{"formula": "bare anatase TiO2(101) slab", "case": "ordered monolayer of the sulfonic acid C8H18O3S (R-SO3H → RSO3* + H*, R = octyl, H* on a surface anion), Γ = 2.58 molecules nm⁻², 1/cell", "xc": "BEEF-vdW on rev-vdW-DF2 geometries", "remark": "not checked against measurements", "reaction energy per molecule relative to the uncoated surface and gas-phase molecules (negative = favorable) [eV]": -1.92}
{"formula": "uncoated Cu2O(111) substrate", "case": "ordered monolayer of the thiol C6H5F9S (R-SH → RS* + H*, R = 1H,1H,2H,2H-perfluorohexyl, H* on a surface anion), Γ = 1.61 molecules nm⁻², 1/cell", "xc": "BEEF-vdW on rev-vdW-DF2 geometries", "remark": "not checked against measurements; a non-stoichiometric surface may be more stable; includes a rearrangement of the surface", "reaction energy per molecule relative to the uncoated surface and gas-phase molecules (negative = favorable) [eV]": -2.28}
{"formula": "bare Co(0001)", "case": "ordered monolayer of the phosphonic acid C12H27O3P (R-PO(OH)2 → RPO3H* + ½ H2, R = dodecyl), 3.81 molecules per nm², 1 per cell", "xc": "BEEF-vdW on rev-vdW-DF2 geometries", "remark": "not checked against measurements", "reaction energy per molecule relative to the uncoated surface and gas-phase molecules (negative = favorable) [eV]": -1.65, "Φ_bare [eV]": 5.14}
{"formula": "unmodified WO3(001) in the monoclinic phase", "case": "ordered monolayer of the thiol C6H5F9S (R-SH → RS* + H*, R = 1H,1H,2H,2H-perfluorohexyl, H* on a surface anion), Γ = 3.69 molecules nm⁻², 2/cell", "xc": "BEEF-vdW on rev-vdW-DF2 geometries", "remark": "not checked against measurements; protons moved, so the layer isn't quite the equation's product", "reaction energy per molecule relative to the uncoated surface and gas-phase molecules (negative = favorable) [eV]": -1.09}
{"formula": "bare Au(111) substrate", "case": "ordered monolayer of the phosphonic acid C10H6F17O3P (R-PO(OH)2 → RPO3H* + ½ H2, R = 1H,1H,2H,2H-perfluorodecyl), Γ = 2.29 molecules nm⁻², 1/cell", "xc": "BEEF-vdW on rev-vdW-DF2 geometries", "remark": "not checked against measurements; without the herringbone reconstruction", "reaction energy per molecule relative to the uncoated surface and gas-phase molecules (negative = favorable) [eV]": -0.80, "Φ_bare [eV]": 5.38}
{"formula": "4H-SiC(0001), with one OH on each top Si atom", "case": "ordered monolayer of the aminosilane C22H49NSi (O-H* + R-SiMe2(NMe2) → O-SiMe2R* + HNMe2, R = octadecyl), Γ = 2.44 molecules nm⁻², 1/cell", "xc": "BEEF-vdW on rev-vdW-DF2 geometries", "remark": "not checked against measurements; on the hexagonally stacked one of this polytype's two terraces", "reaction energy per molecule relative to the uncoated surface and gas-phase molecules (negative = favorable) [eV]": -0.90}
{"formula": "bare W(110)", "case": "ordered monolayer of the thiol C10H5F17S (R-SH → RS* + ½ H2, R = 1H,1H,2H,2H-perfluorodecyl), 2.36 molecules per nm², 1 per cell", "xc": "BEEF-vdW on rev-vdW-DF2 geometries", "remark": "not checked against measurements", "reaction energy per molecule relative to the uncoated surface and gas-phase molecules (negative = favorable) [eV]": -3.03, "Φ_bare [eV]": 5.06}
{"formula": "bare rutile SnO2(110)", "case": "ordered monolayer of the thiol C18H38S (R-SH → RS* + H*, R = octadecyl, H* on a surface anion), Γ = 2.33 molecules nm⁻², 1/cell", "xc": "optB88-vdW on rev-vdW-DF2 geometries", "remark": "not checked against measurements; sensitive to the slab's thickness", "reaction energy per molecule relative to the uncoated surface and gas-phase molecules (negative = favorable) [eV]": -4.05}
{"formula": "bare Ag(111)", "case": "ordered monolayer of the thiol C12H10S (R-SH → RS* + ½ H2, R = biphenyl-4-yl), 4.63 molecules per nm², 2 per cell", "xc": "optB88-vdW on rev-vdW-DF2 geometries", "remark": "not checked against measurements; without the metal adatoms that real thiolates bind", "reaction energy per molecule relative to the uncoated surface and gas-phase molecules (negative = favorable) [eV]": -1.61}
{"formula": "bare Cu(111)", "case": "ordered monolayer of the carboxylic acid C9H18O2 (R-COOH → RCOO* + ½ H2, R = octyl), 3.64 molecules per nm², 1 per cell", "xc": "optB88-vdW on rev-vdW-DF2 geometries", "remark": "not checked against measurements", "reaction energy per molecule relative to the uncoated surface and gas-phase molecules (negative = favorable) [eV]": -1.56}
{"formula": "bare Mo(110) substrate", "case": "ordered monolayer of the thiol C8H18S (R-SH → RS* + ½ H2, R = octyl), Γ = 4.09 molecules nm⁻², 2/cell", "xc": "optB88-vdW on rev-vdW-DF2 geometries", "remark": "not checked against measurements", "reaction energy per molecule relative to the uncoated surface and gas-phase molecules (negative = favorable) [eV]": -3.26}
{"formula": "α-quartz SiO2(0001) with 9.7 geminal silanols per nm²", "case": "ordered monolayer of the silanetriol C11H26O4Si (O-H* + R-Si(OH)3 → O-Si(OH)2R* + H2O, R = 11-hydroxyundecyl), 4.87 molecules per nm², 1 per cell", "xc": "BEEF-vdW on rev-vdW-DF2 geometries", "remark": "not checked against measurements; the silanes aren't cross-linked; includes a rearrangement of the surface", "reaction energy per molecule relative to the uncoated surface and gas-phase molecules (negative = favorable) [eV]": -0.66}
{"formula": "unmodified HfO2(-111) in the monoclinic phase", "case": "ordered monolayer of the phosphonic acid C8H19O3P (R-PO(OH)2 → RPO3H* + H*, R = octyl, H* on a surface anion), Γ = 2.29 molecules nm⁻², 1/cell", "xc": "r2SCAN+rVV10 on rev-vdW-DF2 geometries", "remark": "not checked against measurements; protons moved, so the layer isn't quite the equation's product", "reaction energy per molecule relative to the uncoated surface and gas-phase molecules (negative = favorable) [eV]": -4.54}
{"formula": "bare Ir(111) substrate", "case": "ordered monolayer of the thiol C8H18S (R-SH → RS* + ½ H2, R = octyl), Γ = 5.24 molecules nm⁻², 1/cell", "xc": "BEEF-vdW on rev-vdW-DF2 geometries", "remark": "not checked against measurements; a thicker slab probably binds a little more strongly", "reaction energy per molecule relative to the uncoated surface and gas-phase molecules (negative = favorable) [eV]": -1.79}
{"formula": "bare GaN(10-10)", "case": "ordered monolayer of the thiol C12H26S (R-SH → RS* + H*, R = dodecyl, H* on a surface anion), 3.04 molecules per nm², 1 per cell", "xc": "optB88-vdW on rev-vdW-DF2 geometries", "remark": "not checked against measurements", "reaction energy per molecule relative to the uncoated surface and gas-phase molecules (negative = favorable) [eV]": -4.10}
{"formula": "bare Ta(110) substrate", "case": "ordered monolayer of the thiol C4H10S (R-SH → RS* + ½ H2, R = butyl), Γ = 5.21 molecules nm⁻², 2/cell", "xc": "rev-vdW-DF2", "remark": "not checked against measurements", "reaction energy per molecule relative to the uncoated surface and gas-phase molecules (negative = favorable) [eV]": -2.85, "ΔE_rxn per unit area (vs uncoated surface + gas, negative if exothermic) [eV/nm²]": -14.9, "Φ_bare [eV]": 5.01}
{"formula": "bare α-Al2O3(0001) slab", "case": "ordered monolayer of the sulfonic acid C8H18O3S (R-SO3H → RSO3* + H*, R = octyl, H* on a surface anion), Γ = 2.56 molecules nm⁻², 1/cell", "xc": "optB88-vdW on rev-vdW-DF2 geometries", "remark": "not checked against measurements", "reaction energy per molecule relative to the uncoated surface and gas-phase molecules (negative = favorable) [eV]": -3.82}
{"formula": "(2×1) phase of H on Ge(100) with all dimers doubly occupied (one H per dimer atom)", "case": "ordered monolayer of the alkene C6H12 (Ge-H* + R-CH=CH2 → Ge-CH2CH2R*, R = butyl), Γ = 3.13 molecules nm⁻², 1/cell", "xc": "rev-vdW-DF2", "remark": "not checked against measurements", "reaction energy per molecule relative to the uncoated surface and gas-phase molecules (negative = favorable) [eV]": -1.62, "ΔE_rxn per unit area (vs uncoated surface + gas, negative if exothermic) [eV/nm²]": -5.0}
{"formula": "bare Rh(111) substrate", "case": "ordered monolayer of the thiol C8H18S (R-SH → RS* + ½ H2, R = octyl), Γ = 5.36 molecules nm⁻², 1/cell", "xc": "r2SCAN+rVV10 on rev-vdW-DF2 geometries", "remark": "not checked against measurements", "reaction energy per molecule relative to the uncoated surface and gas-phase molecules (negative = favorable) [eV]": -2.58, "Φ_bare [eV]": 5.25}
{"formula": "bare wurtzite ZnO(10-10)", "case": "ordered monolayer of the thiol C4H10S (R-SH → RS* + H*, R = butyl, H* on a surface anion), 4.47 molecules per nm², 3 per cell", "xc": "r2SCAN+rVV10 on rev-vdW-DF2 geometries", "remark": "not checked against measurements", "reaction energy per molecule relative to the uncoated surface and gas-phase molecules (negative = favorable) [eV]": -2.17}
{"formula": "bare Ru(0001) substrate", "case": "ordered monolayer of the amine C4H11N (R-NH2 → RNH2*, R = butyl), Γ = 5.29 molecules nm⁻², 1/cell", "xc": "BEEF-vdW on rev-vdW-DF2 geometries", "remark": "not checked against measurements", "reaction energy per molecule relative to the uncoated surface and gas-phase molecules (negative = favorable) [eV]": -0.85, "Φ_bare [eV]": 5.23}
{"formula": "unmodified ZrO2(-111) in the monoclinic phase", "case": "ordered monolayer of the sulfonic acid C8H18O3S (R-SO3H → RSO3* + H*, R = octyl, H* on a surface anion), Γ = 2.25 molecules nm⁻², 1/cell", "xc": "optB88-vdW on rev-vdW-DF2 geometries", "remark": "not checked against measurements", "reaction energy per molecule relative to the uncoated surface and gas-phase molecules (negative = favorable) [eV]": -3.92}
{"formula": "(2×1) phase of H on Si(100) with all dimers doubly occupied (one H per dimer atom)", "case": "ordered monolayer of the alkene C8H7F9 (Si-H* + R-CH=CH2 → Si-CH2CH2R*, R = 1H,1H,2H,2H-perfluorohexyl), Γ = 3.38 molecules nm⁻², 2/cell", "xc": "r2SCAN+rVV10 on rev-vdW-DF2 geometries", "remark": "not checked against measurements", "reaction energy per molecule relative to the uncoated surface and gas-phase molecules (negative = favorable) [eV]": -2.04}
{"formula": "uncoated TiN(100) substrate", "case": "ordered monolayer of the thiol C2H6S (R-SH → RS* + ½ H2, R = ethyl), Γ = 3.74 molecules nm⁻², 1/cell", "xc": "BEEF-vdW on rev-vdW-DF2 geometries", "remark": "not checked against measurements", "reaction energy per molecule relative to the uncoated surface and gas-phase molecules (negative = favorable) [eV]": -0.93, "Φ_bare [eV]": 3.15}